DFT results

Ga3PAs2 in P3m1
functional: PBE
computed band gap: 0.51 eV